With rev-vdW-DF2, we obtain for Se3S5 (space group P1) a CBM effective mass of 0.28 m₀.